First-principles data

Rh2VGe (space group I4/mmm) was studied in r2SCAN meta-GGA (remark: metallic, and in good metals electrons carry most of the heat), where its electronic thermal conductivity by Wiedemann Franz at 300 K (PBEsol) equals 16 W/(m K), its bulk over shear modulus equals 2.51, its longitudinal sound speed equals 5.88 km/s, its transverse sound speed equals 3.00 km/s, its mean sound speed equals 3.36 km/s, its Debye temperature equals 418 K and its minimum lattice thermal conductivity equals 1.2 W/(m K).